| compound | symmetry | case | theory | remark | result | measured |
|---|---|---|---|---|---|---|
| CeIrGa3 | Fmm2 | - | DFT (PBEsol) | - | theoretical electronic band gap 0.00 eV | - |
| CdSnS2 | P4/mmm | neutral Cd interstitial, 32-atom cell, from the pure elements | DFT (PBEsol) | doubtful: it includes the strain energy of another functional's geometry | ΔE_f 2.32 eV | - |
| RuBiSb | P21/c | - | DFT (PBEsol) | - | lowest ω_opt(Γ) (< 0 if imaginary) 50.39 1/cm | - |
| VO3 | C2/m | F substituting for O (site 4 of 6), site fraction 1/24 | rVV10 | - | cell spin magnetic moment 4.936 μ_B; largest single-site spin moment (m_max) 0.624 μ_B | - |
| beta-LiPb | Pm-3m | - | OFR2 | - | density of electronic states g(E) within roughly 0.4 eV on either side of the Fermi level 0.357 states/eV per atom | - |
| Ba2S | P4/nmm | neutral Ba self-interstitial, in the sulfur-rich limit, using a cell of 24 atoms | r2SCAN+SOC | doubtful: it includes the strain energy of another functional's geometry | ΔE_f 4.14 eV | - |
| ordered Mg0.5Cd0.5S0.5Se0.5(1 1 0) surface | P4/mmm | thickness t = 13.6 Å | HSE06 hybrid DFT | - | ionization potential (IP) 5.32 eV | - |
| CuB2C8N8 | C2/m | - | rVV10 | - | magnetization M 0.05 μB per atom | - |
| Sc6PtBi2 | P31m | neutral Sc self-interstitial, 27-atom supercell, elemental reference states | MACE-MPA-0 (machine-learned potential) | - | ΔE_f 2.32 eV | - |
| RbAg3Se2 | P-3m1 | Cl substituting for Se, 1 in 12 | HSE06 hybrid DFT | - | theoretical largest energy gap near the Fermi level 1.075 eV; theoretical electronic gap between occupied and empty levels 0.851 eV; cell spin magnetic moment 1 μ_B; largest single-site spin moment (m_max) 0.156 μ_B | - |
| BaMg2Sb2 | C2/c | Se substituting for Sb, site fraction 1/16 | DFT-LDA | doubtful: it includes the strain energy of another functional's geometry | substitutional energy -0.54 eV | - |
| UCoO4 | Imma | Fe substituting for Co, site fraction 1/4 | r2SCAN meta-GGA | - | substitutional energy -0.45 eV | - |
| SrRuAlO6 | P312 | - | HSE06 hybrid DFT | - | magnetization M 0.11 μB per atom | - |
| In4Al3N7 | I-4m2 | Pb substituting for In (site 1 of 2), 12.5% Pb-doped | r2SCAN meta-GGA | - | a 3.342 Å; c-axis lattice parameter 33.54 Å; average distance from the dopant site to its 4 nearest neighbors 2.256 Å; lattice volume change on a per-atom basis 1.697 % | - |
| BaPd4Ge4(0 0 1) surface | I4/m | thickness t = 7.2 Å | HSE06 hybrid DFT | - | density of electronic states g(E) within roughly 0.2 eV on either side of the Fermi level 0.353 states/eV per atom | - |
| ordered In0.75Ga0.25Se0.75S0.25 | Pmc2_1 | atomically thin sheet, 1 layer thick | HSE06+BSE | - | exciton binding energy (lowest direct state) 0.542 eV; E_opt (first bright exciton) 2.120 eV | - |
| WNiSi | - | (001)-cut slab, ~10 Å thick, indexed on the ordered crystal's axes, outermost W replaced by Ti | DFT (PBEsol) | - | mean distance to the closest neighbouring atom 2.356 Å; thickness d from the bottommost to the topmost atom 9.080 Å; nearest-neighbour separation between a substitutional atom and the host film 2.490 Å | - |
| CoNi4Cu2 | C2/m | - | PBEsol+DMFT | - | max. long-lived d moment (PM state) 1.168 μ_B; max. d-shell μ_inst 1.697 μ_B; QP mass enhancement 2.509 | - |
| NbPd | P4/mmm | (101) surface, 11.5 Å film | DFT (PBEsol) | - | theoretical electronic band gap 0.00 eV | - |
| Ru2CoCu | P-6m2 | neutral Cu-on-Co antisite defect, 36-atom supercell, elemental reference states | r2SCAN meta-GGA | doubtful | ΔE_f 0.58 eV | - |
| ZrV2Ga4 | I4/mmm | - | vdW-DF-cx | - | theoretical electronic band gap 0.00 eV | - |
| rhombohedral barium titanate | - | Mg substituting for Ti, site fraction 1/7 | DFT (PBEsol) | - | cell spin magnetic moment 2 μ_B; largest single-site spin moment (m_max) 0.105 μ_B | - |
| Hf2PtS3Se3 | Cm | atomically thin sheet, 2-layer slab | rVV10 | - | theoretical electronic band gap 0.83 eV | - |
| Pd3Te4 | R-3m | (10-11) surface, 3.5 Å film | DFT (PBEsol) | - | surface energy γ 0.50 J/m2 | - |
| TiMo4(0001) surface | R-3m | thickness t = 18.1 Å | r2SCAN meta-GGA | - | surface energy γ 2.97 J/m2 | - |
| IGZO | R3m | Re substituting for Zn, site fraction 1/4 | PBE0 | - | theoretical largest energy gap near the Fermi level 2.677 eV; theoretical electronic gap between occupied and empty levels 0.000 eV | undoped InGaZnO4 (R-3m): band gap 3.5 eV (single crystal) |
| Pd2AuSnSb | P3m1 | Ga substituting for Sn, site fraction 1/6 | DFT (PBEsol) | - | substitutional energy -0.33 eV | - |
| Pd8CuGe2(0 0 1) surface | Immm | thickness t = 11.5 Å | DFT (PBEsol) | - | E_vac − E_F 5.03 eV | - |
| LaIr2Ga2 | P4/nmm | (100) surface, 8.5 Å film | optB86b-vdW | - | density of electronic states g(E) within roughly 0.2 eV on either side of the Fermi level 0.517 states/eV per atom | - |
| BaPdAg | P-6m2 | Cd substituting for Ag, 1 in 12 | r2SCAN meta-GGA | - | density of electronic states g(E) within roughly 0.4 eV on either side of the Fermi level 0.352 states/eV per atom | - |
| TaNiTe2 | Pmna | - | vdW-DF-C09 | - | density of electronic states g(E) within roughly 0.4 eV on either side of the Fermi level 0.468 states/eV per atom | - |
| Ga2Al2BAs5 | Cm | neutral Al-on-As antisite defect (site 4 of 5), 30-atom supercell, elemental reference states | HSE06 hybrid DFT | doubtful: it includes the strain energy of another functional's geometry | ΔE_f 3.21 eV | - |